First-principles data

With HSE06 on r²SCAN+rVV10 geometries, we obtain for LiTaO$_3$ (space group R3c), 180° domain boundary on (10$\bar{1}$0) (the X wall, at +3% biaxial strain across the polar axis) (remark: not checked against measurements; the cell's two walls differ) a barrier for the whole wall to move one step of 7.0 mJ/m².
With optB88-vdW//rev-vdW-DF2, we obtain for the reaction Co(iPr-amd)2(g) → Co(s) + 3/2 HiPr-amd(g) + 1/2 CH3CH(CH3)NCCH2(g) + 1/2 CH3CN(g) + 1/4 C2H4(g) (HiPr-amd: N,N'-diisopropylacetamidine, iPr-amd: N,N'-diisopropylacetamidinate) (remark: this method missed its lab check, putting depositions too far uphill) an electronic reaction energy of 0.33 eV, a reaction free energy with each gas at 1 bar (200 °C) of -1.38 eV, a reaction free energy with each gas at 1 bar (300 °C) of -1.70 eV and a reaction free energy with each gas at 1 bar (400 °C) of -2.03 eV.